According to PBE, I2 N2 Pd3 Y1 (Cc) (biaxially strained by -1.5% in the (001) plane) has a length of lattice vector a of 10.93 Å, a b-axis lattice constant of 11.38 Å, a c of 5.970 Å, a crystal density of 6.283 g/cc, an average nearest-neighbour interatomic distance of 2.203 Å and a minimum first-shell coordination distance d$_{min}$ of Y of 2.243 Å.
At the r²SCAN level, Ba2 La1 Nb1 O6 (C2/m) shows a length of lattice vector a of 10.53 Å, a b-axis lattice constant of 6.089 Å, a c of 6.168 Å, a crystal density of 6.191 g/cc, an average nearest-neighbour interatomic distance of 2.181 Å and a cell angle beta (conventional cell) of 125.1 deg.